First-principles data

According to RPBE on r2SCAN+rVV10 geometries, a wurtzite Al0.67Sc0.33N(0001) capacitor with short-circuited Mo(110) electrodes (8 cation planes thick, ordered alloy with zigzag chains of the rarer cation, bcc Mo strained to fit the film, abrupt single-domain model, with 1/3 N added for each outermost cation at its top interface, polarized toward the top interface) (remark: not checked against measurements; includes any change in the interface's reconstruction) has an uncorrected reaction energy for N uptake by the stoichiometric interface from N2 at 0 K of -1.49 eV per N added.